[WC] Ge2 Si1 Sn1 (R3m): V/N = 25.4 Å3/atom
[PBE] Ge1 O4 Si1 (I4_1md): V/N = 8.9 Å3/atom
[CHGNet 0.3.0 (machine-learned potential)] C2 La1 Ru3 (P6/mmm): V/N = 13.2 Å3/atom
[PBE] Hf1 Nb1 O8 Ti1 Zr1 (P2): V/N = 13.5 Å3/atom
[r2SCAN] chalcopyrite lithium indium diselenide: V/N = 26.3 Å3/atom
[PBEsol] As1 O6 Pb1 Sb1 (P312): V/N = 13.7 Å3/atom
[EAM (force field)] Cu2 Pt1 (P2_1/m): V/N = 12.2 Å3/atom
[PET-OMat-S (machine-learned potential)] Ge1 Sn1 (R-3m): V/N = 30.4 Å3/atom